* OH-terminated Cu$_2$O(100) (5.6 bridging groups per nm², a model for native Cu oxide) relative to methyl-terminated amorphous SiO$_2$ (2.8 Si-CH$_3$ and 1.4 OH per nm², a model for SiOCH), initial uptake of bis(ethylcyclopentadienyl)ruthenium after the inhibitor bis(dimethylamino)dimethylsilane (100 Pa; a full layer wherever it stays), precursor supplied at 10 Pa: transition-state theory on HSE06-D3(BJ)//r2SCAN+rVV10 (no better than guessing on published processes) (remark: r2SCAN+rVV10 missed its lab check on sticking probabilities; first steps on ideal surfaces, not a film's selectivity; one patch of a glass that a learned potential made; the limits are for a further step that takes 1 s or no time; the slab may have a lower form; this approach missed its lab check on selectivity; uptake on SiOCH may be too high; uptake on oxidised Cu is rough) lower limit of log10 of the uptake rate on oxidised Cu over that on SiOCH (150 °C) 19.0, upper limit of log10 of the uptake rate on oxidised Cu over that on SiOCH (150 °C) 28.1